Task: estimate the r2SCAN result for AgInSe3Sr in Cmcm.
Answer: theoretical smallest valence-to-conduction band gap at the same k-point 0.543 eV

Q: What does PBEsol give for O3TiZn in R3c (using the ZnSnO3 cell parameters)?
A: The theoretical smallest valence-to-conduction band gap at the same k-point is 3.138 eV.
Measurements on unstrained O3TiZn (R-3) find a band gap of 3.1 eV.

Q: What does GW (G0W0 from r2SCAN) give for MgS3Se2Zn4 in R3m (+2.4% uniaxial deformation along [1-100])?
A: The theoretical smallest valence-to-conduction band gap at the same k-point is 2.898 eV.

Q: What does DSH give for Lu2MgO6Si in I4/m?
A: The theoretical smallest valence-to-conduction band gap at the same k-point is 7.094 eV.

Task: estimate the HSE06 result for Zn4SSeTe2 in Cm (-1.5% uniaxial strain along [010]).
Answer: theoretical smallest valence-to-conduction band gap at the same k-point 1.279 eV, strain energy 1.318 meV atom⁻¹ and σ_uniaxial (tensile > 0) -1.129 GPa

Q: What does rSCAN give for RbK5P2 in P3m1 (+1.5% biaxial strain in the (0001) plane)?
A: The theoretical smallest valence-to-conduction band gap at the same k-point is 0.477 eV.

Q: What does HSE06 give for NaPRb2 in P6_3/mmc (-1.5% equibiaxial strain in (0001))?
A: The theoretical smallest valence-to-conduction band gap at the same k-point is 0.833 eV, the strain energy is 1.616 meV atom⁻¹ and the average in-plane normal stress (+ tensile, − compressive) is -0.509 GPa.

Q: What does HSE06 give for In4N4SZn in R3m?
A: The theoretical smallest valence-to-conduction band gap at the same k-point is 0.445 eV.

Q: What does r2SCAN+D3(BJ) give for HgNa2Te2 in I4/mmm?
A: The theoretical smallest valence-to-conduction band gap at the same k-point is 1.590 eV.

Q: What does LDA (VWN) give for anatase TiO2 in I41/amd?
A: The theoretical smallest valence-to-conduction band gap at the same k-point is 2.353 eV.
Measurements on it find a smallest direct gap of 3.5 eV (anatase).

Q: What does r2SCAN0 give for MgTiIrAl in F-43m (+2.4% biaxial strain in the (001) plane)?
A: The theoretical smallest valence-to-conduction band gap at the same k-point is 2.625 eV.

Task: estimate the rVV10 result for MgCaZn3Te5 in Imm2.
Answer: theoretical smallest valence-to-conduction band gap at the same k-point 1.107 eV

Task: estimate the HSE06+D3(BJ) result for AlPSeSi in P3m1.
Answer: theoretical smallest valence-to-conduction band gap at the same k-point 2.626 eV

Task: estimate the M06-HF result for Ga2LiNaTe4 in I-4.
Answer: theoretical smallest valence-to-conduction band gap at the same k-point 7.034 eV

Q: What does LDA give for CdS2Zn in P3m1 (-1% equibiaxial strain in (0001))?
A: The theoretical smallest valence-to-conduction band gap at the same k-point is 1.090 eV.

Task: estimate the GW (G0W0 from HSE06) result for KLaSe2 in P-3m1.
Answer: theoretical smallest valence-to-conduction band gap at the same k-point 4.169 eV